Computed values

formula  space group  system  theory  remark  magnetization M [μ_B/atom]  measured
NpAu2Ge2  I4/mmm  -  LDA  not the ground state  0.8  -
tetragonal Co5AlCu intermetallic  I4mm, no. 107  -  EV93  -  1.0  -
rhombohedral Ti3MoCo4 intermetallic  R-3m, no. 166  -  HSE06  doubtful  0.7  -
ScCr2AlO6  R3  -0.8% uniaxial strain along [0001]  r²SCAN  -  0.6  -
rhombohedral zirconium niobium chromium carbide ZrNb2CrC4  R3m, no. 160  -  MVS  -  0.3  -
cubic CaO6SrVZr  F-43m, no. 216  -  LDA  -  0.1  -
USb  P63/mmc  started as wurtzite  PBEsol  -  1.5  -
Fe4IrGa5  P4/mmm  -  MS-B86bl  -  0.2  -
FeNiSn  F-43m  -  PBEsol  -  1.1  -
orthorhombic AgFe2SbTe4  Aem2, no. 39  -1.2% (001) biaxial strain  PBEsol  -  0.0  -
trigonal iridium cobalt palladium silicide Ir2CoPdSi2  P3m1, no. 156  -  r2SCAN+rVV10  -  0.2  -
tetragonal Fe2PtCoNi4 intermetallic  P4/mmm, no. 123  -  HISS  -  1.5  -
monoclinic barium iridium oxide Ba3IrO6  C2/m, no. 12  -  PBEsol0  -  0.3  -
orthorhombic Mn3Fe2Ni2 intermetallic  Imm2, no. 44  external pressure of 20 GPa  PBEsol  doubtful  0.2  -
cubic Laves phase YCo2  Fd-3m  +1.6% biaxial strain in the (111) plane  r²SCAN  -  0.7  unstrained YCo2 (amorphous): saturation moment per atom = 1.07 μB (per Co atom, extrapolated to 0 K)
rhombohedral V2WFe2 intermetallic  R-3m, no. 166  -  PBEsol  -  0.5  -
trigonal Ba3MnO6Sb2  P-3m1, no. 164  -  HSE12s  -  0.4  -
orthorhombic Ca4Mn3Zn intermetallic  Pmm2, no. 25  external pressure of 1.5 GPa  r²SCAN  -  1.5  -
tetragonal lithium iron selenide LiFeSe2  I-42d, no. 122  -  PBEsol  not the ground state  0.3  -
triclinic lithium lead manganese chloride Li2PbMnCl6  P-1, no. 2  moments aligned ↑↑↓  HSE06  -  0.2  -
tetragonal MnPt9Au2 intermetallic  P4/mmm, no. 123  -  PBEsol  -  0.4  -
orthorhombic strontium vanadium oxide SrV10O15  Cmce, no. 64  +3% [010] uniaxial strain  r²SCAN  doubtful  0.2  -
tetragonal O5Pr2S2Zr2  I4/mmm, no. 139  external pressure of 5 GPa  PBEsol  -  0.4  -
trigonal PtReS3Se  P3m1, no. 156  -  r2SCAN+rVV10+SOC  -  0.2  -
Tl2LiMnH6  P-3m1  -  PBEsol+SOC  -  0.2  -
orthorhombic Fe5Ni6Al intermetallic  Immm, no. 71  -  TM  -  1.3  -
Mn2NiIn3  P4/mmm  -  LAK  -  1.1  -
tetragonal MnCu14Sn intermetallic  P4/mmm, no. 123  -  PBEsol  -  0.3  -
orthorhombic CdMnSSe  Pmm2, no. 25  alternating spin-up and spin-down (010) planes  HSE06  -  0.0  -
trigonal Pt2PdNi3 intermetallic  P3m1, no. 156  -  LDA  -  0.5  -
cubic chromium rhodium sulfide CrRh2S4  Fd-3m, no. 227  -  LDA  -  0.0  -
Sr3CoPtO6  R-3c  -  HSE06  -  0.3  -